First-principles data

When the acid ionization C7H7N2⁺(aq) ⇌ H⁺(aq) + C7H6N2(aq) (ligand, in any protonation state: benzimidazole) is calculated with r2SCAN-D4/SMD//B3LYP-D4 with no outer waters and a literature proton hydration energy (remark: the same calculation in ωB97M-V/SMD missed its lab check; the method's mean absolute error on like measurements is 3.4 log units), the −log Ka at 25 °C is 4.3. When the solution-phase equilibrium [WO2(C6H6O7)(OH)]⁻ ⇄ [WO2(C6H5O7)(OH)]²⁻ + H⁺ (solvent: water) (ligand, in any protonation state: citrate) is calculated with PBE0-D3(BJ)/SMD//B3LYP-D4 with 12 explicit outer waters (remark: the same calculation in ωB97M-V/SMD missed its lab check; the method's mean absolute error on like measurements is 2.2 log units), the −log Ka at 25 °C is 3.3.